[DD-r²SCAN] monoclinic HfO2 in P21/c, Os on Hf's site, net spin 2 μB at charge +2 and 3 μB at charge +1 (remark: a lower electronic state was found; the host also self-traps holes; such values missed their lab check): vertical luminescence energy for valence-band hole capture, initial defect charge +1 = 0.21 eV, vertical photoionisation energy for hole release from charge state +2 = 3.36 eV
[HISS] 4H-SiC in P63mc, Ga on Si's site next to a vacancy of C, on the hexagonal site of Si and the quasi-cubic site of C, net spin 1 μB at charge 0 and 0 μB at charge -1, in a metastable form at charge 0 (remark: a lower electronic state was found; such values missed their lab check): vertical emission energy for recombination of a conduction band electron with the defect in charge state 0 = 0.17 eV, E_abs for electron photoemission to the conduction band from q = -1 (vertical) = 1.56 eV, vertical luminescence energy for valence-band hole capture, initial defect charge -1 = 2.13 eV, vertical photoionisation energy for hole release from charge state 0 = 3.51 eV